First-principles data

Al7BN8 (Cm), interstitial Ru, an ordered alloy by DD-RSH-CAM (remark: a lower state may be missing; less sure for a partly filled d or f shell; this method missed its lab check) -> (4+/3+) transition level above the valence band 0.47 eV, (4+/3+) transition level below the conduction band 5.42 eV, (3+/2+) triple donor level above the valence band 1.31 eV, (3+/2+) triple donor level below the conduction band 4.59 eV, (2+/0) transition level above the valence band 2.80 eV, (2+/0) transition level below the conduction band 3.10 eV
tetragonal barium titanate (P4mm), substitutional bromine on the oxygen site (BrO), 1b site, CN = 2 (Ti), d_avg = 2.05 Å by r2SCAN with HSE06 band edges + a hydrogenic model with r2SCAN's band mass (remark: the perfect host is probably unstable at 0 K; the host's gap is unsure; this method missed its lab check) -> (+/0) donor level above the valence band 3.31 eV, (+/0) donor level below the conduction band 0.00 eV
m-hafnium oxide, substitutional barium on the hafnium site (BaHf) by DD-RSH-CAM -> (3+/2+) triple donor level above the valence band 1.37 eV, (3+/2+) triple donor level below the conduction band 5.47 eV, (2+/0) transition level above the valence band 1.65 eV, (2+/0) transition level below the conduction band 5.19 eV
substitutional Ni–S vacancy complex, with Ni at the Mo site, in freestanding monolayer 2H-MoS2 by r2SCAN+rVV10 (remark: such values missed their lab check) -> (+/0) donor level above the valence band 0.18 eV, (+/0) donor level below the conduction band 1.59 eV, (+1/0) charge transition level relative to the vacuum level -5.98 eV, (0/−) acceptor level above the valence band 1.38 eV, (0/−) acceptor level below the conduction band 0.39 eV, (0/-1) charge transition level relative to the vacuum level -4.78 eV
Si (silicon), indium-sulfur pair (InSi–SSi), spin magnetic moments of 0 and 1 μB in charge states +1 and 0, respectively by HISS (remark: this method missed its lab check) -> (+/0) donor level above the valence band 1.24 eV, (+/0) donor level below the conduction band 0.18 eV
monoclinic arsenic triselenide, substitutional bismuth on the selenium site (BiSe), 4e Wyckoff site, 2 As neighbours, mean distance 2.45 Å by DD-RSH-CAM (remark: spin-orbit coupling matters here, and is left out; this method missed its lab check) -> (+/0) donor level above the valence band 0.70 eV, (+/0) donor level below the conduction band 1.46 eV, (0/−) acceptor level above the valence band 1.21 eV, (0/−) acceptor level below the conduction band 0.95 eV
GaP (gallium phosphide), substitutional nickel on the gallium site (NiGa), spin magnetic moments of 3 and 2 μB in charge states 0 and -1, respectively by HISS (remark: this method missed its lab check) -> (0/−) acceptor level above the valence band 0.25 eV, (0/−) acceptor level below the conduction band 2.29 eV [observed: GaP (F-43m): defect level above the valence band = 0.51 eV (for Ni, first acceptor, substitutional, DLTS), defect level below the conduction band = 0.82 eV (for Ni, acceptor, one of two levels)]
Pb2ZrTiO6 (PZT 50/50) (R3m), substitutional platinum on the lead site (PtPb), at the 3a Wyckoff position with 9 O nearest neighbours, average distance 2.77 Å by r2SCAN with HSE06 band edges (remark: spin-orbit coupling matters here, and is left out; less sure for a partly filled d or f shell; the host's gap is unsure) -> (2+/0) transition level above the valence band 0.80 eV, (2+/0) transition level below the conduction band 3.08 eV
cubic scandium oxide, substitutional silver on the scandium site (AgSc), at the 8a Wyckoff position with 6 O nearest neighbours, average distance 2.12 Å by DD-RSH-CAM (remark: less sure for a partly filled d or f shell; a charge may not be stable; the host's gap may be too wide) -> (2+/+) double donor level above the valence band 1.52 eV, (2+/+) double donor level below the conduction band 5.76 eV, (+/0) donor level above the valence band 1.53 eV, (+/0) donor level below the conduction band 5.75 eV
alpha-quartz silica (P3_221), phosphorus-vacancy pair (PSi–VSi), spin magnetic moments of 1 and 0 μB in charge states -2 and -3, respectively, metastable in charge state -2 by DFT (r2SCAN) (remark: one charge is never the lowest (negative U); an unsure charge correction; less sure for a partly filled level; this method missed its lab check) -> (2−/3−) triple acceptor level above the valence band 3.87 eV, (2−/3−) triple acceptor level below the conduction band 2.74 eV
monoclinic ZrO2 (P21/c), interstitial C, net spin 1 μB at charge -1 and 0 μB at charge -2, in a metastable form at charge -1 by hybrid DFT (HSE06) (remark: one charge is never the lowest (negative U)) -> (−/2−) double acceptor level above the valence band 3.21 eV, (−/2−) double acceptor level below the conduction band 2.08 eV
an extra Co atom in amorphous Al2SiO5, mean over cells' lowest sites by r2SCAN+rVV10 on r2SCAN geometries (remark: not checked against measurements; a learned potential made the glass) -> (2+/+) double donor level above the valence band 2.32 eV, (+/−) transition level above the valence band 3.38 eV
sapphire (alumina), molybdenum interstitial (Mo_i), spin magnetic moments of 2 and 1 μB in charge states +2 and +1, respectively by hybrid DFT (HSE06) -> (2+/+) double donor level above the valence band 5.09 eV, (2+/+) double donor level below the conduction band 3.02 eV
ZnO (zinc oxide), fluorine-tin pair (FO–SnZn), energetically preferred configuration in each charge state by hybrid DFT (HSE06) (remark: the pair may not be bound; its two charges lie on unlike sites or axes; not checked against measurements) -> (3+/+) transition level above the valence band 1.50 eV, pressure coefficient of the (+3/+1) charge transition level with respect to the valence band edge -37 meV/GPa, pressure dependence of the (+3/+1) level depth below E_C, d(E_C − E_T)/dP 53 meV/GPa
GaN (gallium nitride), indium-nitrogen pair (In_Ga–N_i), spin magnetic moments of 1 and 2 μB in charge states +2 and +1, respectively by DFT (r2SCAN) (remark: the pair isn't bound at some charges; one charge would lose its carrier to a band; this method missed its lab check) -> (2+/+) double donor level above the valence band -0.05 eV, (2+/+) double donor level below the conduction band 2.42 eV
wurtzite AlN (P63mc), Sc on Al's site next to interstitial H, in its lowest form at each charge by hybrid DFT (HSE06) (remark: not checked against measurements) -> (+/−) transition level above the valence band 3.20 eV, pressure coefficient of the (+1/-1) charge transition level with respect to the valence band edge 6 meV/GPa, pressure dependence of the (+1/-1) level depth below E_C, d(E_C − E_T)/dP 38 meV/GPa
AlAs (aluminum arsenide), substitutional chromium on the aluminum site (CrAl), spin magnetic moments of 3 and 4 μB in charge states 0 and -1, respectively by HISS (remark: this method missed its lab check) -> (0/−) acceptor level above the valence band 0.94 eV, (0/−) acceptor level below the conduction band 1.44 eV
MgZn3Se4 (P-43m), substitutional niobium on the magnesium site (NbMg), ordered phase of the alloy by r2SCAN with HSE06 band edges (remark: less sure for a partly filled d or f shell; an unsure finite-size correction; the host's gap may be too narrow) -> (3+/2+) triple donor level above the valence band 0.32 eV, (3+/2+) triple donor level below the conduction band 2.32 eV
ceria (cerium(IV) oxide) (Fm-3m), Cu on the Ce site by G₀W₀@r2SCAN + r2SCAN relaxation energies (remark: less sure for a partly filled d or f shell; r2SCAN misplaces the host's 4f levels; a lower state may be missing; the host's gap may be too narrow; not converged with the cell's size; not checked against measurements) -> (−/2−) double acceptor level above the valence band 1.87 eV
3C-SiC (F-43m), vacancy of C, net spin 0 μB at charge +2 and 1 μB at charge +1 by HISS (remark: this method missed its lab check) -> (2+/+) double donor level above the valence band 2.12 eV, (2+/+) double donor level below the conduction band 0.64 eV
Ni on Pt's site beside a vacancy of Se in free-standing monolayer 1T-PtSe2 by hybrid DFT (HSE06) (remark: such values missed their lab check) -> (+/0) donor level above the valence band 0.28 eV, (+/0) donor level below the conduction band 1.70 eV, (+1/0) charge transition level relative to the vacuum level -5.86 eV, (0/−) acceptor level above the valence band 1.23 eV, (0/−) acceptor level below the conduction band 0.75 eV, (0/-1) charge transition level relative to the vacuum level -4.91 eV
In3AlAs4 (P-43m), substitutional iridium on the aluminum site (IrAl), ordered phase of the alloy by G₀W₀@r2SCAN + r2SCAN+rVV10 relaxation energies (remark: spin-orbit coupling matters here, and is left out; less sure for a partly filled d or f shell; not converged with the cell's size; not checked against measurements) -> (2+/+) double donor level above the valence band 0.36 eV
Co interstitial in a-ZnSnO3, ensemble mean over amorphous models, lowest-energy site in each by r2SCAN+rVV10 on r2SCAN geometries (remark: not checked against measurements; a learned potential made the glass; charge or spin leaves the guest in some cells) -> (3+/2+) triple donor level above the valence band 0.54 eV
Al2SbAs (P-4m2), Br on As's site, an ordered alloy by r2SCAN+rVV10 with HSE06 band edges (remark: spin-orbit coupling matters here, and is left out) -> (2+/+) double donor level above the valence band 1.17 eV, (2+/+) double donor level below the conduction band 0.16 eV
orthorhombic antimony trisulfide, phosphorus interstitial (P_i) by G₀W₀@r2SCAN + r2SCAN+rVV10 relaxation energies (remark: a lower state may be missing; not converged with the cell's size; not checked against measurements) -> (+/−) transition level above the valence band 1.08 eV
substitutional Y–Te vacancy complex, with Y at the Mo site, in freestanding monolayer 2H-MoTe2 by r2SCAN+rVV10 with spin–orbit coupling (remark: such values missed their lab check) -> (−/2−) double acceptor level above the valence band 1.18 eV, (−/2−) double acceptor level below the conduction band -0.14 eV, (-1/-2) charge transition level relative to the vacuum level -3.76 eV
Ge4Se3S (P-1), substitutional tantalum on the germanium site (TaGe), chemically ordered alloy, 2i lattice site, coordination shell of 1 S and 2 Se with mean radius 2.53 Å by DD-RSH-CAM (remark: spin-orbit coupling matters here, and is left out; less sure for a partly filled d or f shell; a charge may not be stable) -> (3+/2+) triple donor level above the valence band 0.08 eV, (3+/2+) triple donor level below the conduction band 1.34 eV, (−/2−) double acceptor level above the valence band 1.37 eV, (−/2−) double acceptor level below the conduction band 0.04 eV
CO on Se's site in free-standing monolayer 2H-WSe2 by dielectric-dependent range-separated hybrid r2SCAN (remark: a charge is only barely stable; such values missed their lab check) -> (+/0) donor level above the valence band 0.12 eV, (+/0) donor level below the conduction band 2.45 eV, (+1/0) charge transition level relative to the vacuum level -5.64 eV
rhombohedral lanthanum aluminate, substitutional cobalt on the aluminum site (CoAl), spin magnetic moments of 2 and 3 μB in charge states 0 and -1, respectively, metastable in charge state 0 by DD-r2SCAN (remark: a lower electronic state was found) -> (0/−) acceptor level above the valence band 2.32 eV, (0/−) acceptor level below the conduction band 3.93 eV
HfZrO4 (HZO) (Pc), nitrogen interstitial (N_i), spin magnetic moments of 0 and 1 μB in charge states +3 and +2, respectively, metastable in charge state +2 by DD-r2SCAN -> (3+/2+) triple donor level above the valence band 1.82 eV, (3+/2+) triple donor level below the conduction band 4.51 eV
InAlP2 (P-4m2), substitutional niobium on the indium site (NbIn) by DD-RSH-CAM (remark: less sure for a partly filled d or f shell) -> (+/0) donor level above the valence band 0.91 eV, (+/0) donor level below the conduction band 1.47 eV, (0/−) acceptor level above the valence band 2.23 eV, (0/−) acceptor level below the conduction band 0.15 eV
ferroelectric strontium bismuth tantalate, substitutional tungsten on the strontium site (WSr) by hybrid DFT (HSE06) (remark: spin-orbit coupling matters here, and is left out; less sure for a partly filled d or f shell; the host's gap is unsure) -> (4+/3+) transition level above the valence band 2.53 eV, (4+/3+) transition level below the conduction band 1.22 eV, (3+/2+) triple donor level above the valence band 3.08 eV, (3+/2+) triple donor level below the conduction band 0.68 eV, (2+/+) double donor level above the valence band 3.40 eV, (2+/+) double donor level below the conduction band 0.36 eV